First-principles data

Ru$_3$Co$_4$Ag [Cm]; PBEsol; average nearest-neighbor distance at the 12-coordinate Ru site: 2.633 Å
AlRu$_7$ [P2/m]; r2SCAN; average nearest-neighbor distance at the 12-coordinate Ru site: 2.682 Å
Co$_5$Ru$_2$ [C2/m]; PBEsol; average nearest-neighbor distance at the 12-coordinate Ru site: 2.495 Å
Ru$_5$Co$_2$Ni$_5$ [C2/m]; PBEsol; average nearest-neighbor distance at the 12-coordinate Ru site: 2.546 Å